DFT results

Compound; Case; Method; Remark; Result
Ni(CH2CHCH)Cp adsorbed on Si-terminated NiSi2(111); -; optB88-vdW//rev-vdW-DF2; the same calculation in rev-vdW-DF2 missed its lab check; formation energy relative to Ni(s), CH₄(g) and H₂(g) 7.82 eV
B2 adsorbed on Si-terminated CoSi2(111); -; optB88-vdW//rev-vdW-DF2; the same calculation in rev-vdW-DF2 missed its lab check; formation energy ΔE_f with respect to gaseous BH₃ and H₂ -0.85 eV
BHN(C(CH3)(NCH3))(CH3) adsorbed on Ir(111); -; rev-vdW-DF2; "this method missed its lab check; some starts fell apart, so it may be short-lived"; formation energy with BH₃(g), NH₃(g), CH₄(g) and H₂(g) as reference species 0.47 eV
N_O in a-InGaZnO₄ (cooling rate 270 K/ps); oxygen position formerly bound to zinc (1.93 Å) and indium (2.06, 2.13 Å), electron chemical potential at the CBM, atomic references ½N₂ and ½O₂; DD-PBE0; "a learned potential made the glass; not checked against measurements, and a related check on crystals missed; a single hole may be bound too weakly; one site in one model"; defect formation energy, q = 0 4.65 eV